Simulation summary

r2SCAN predicts that Si: silicon with 1 O and 3 H added, in charge state −1, structure 296ca3 has an E − E<sub>initial</sub> of -0.95 eV.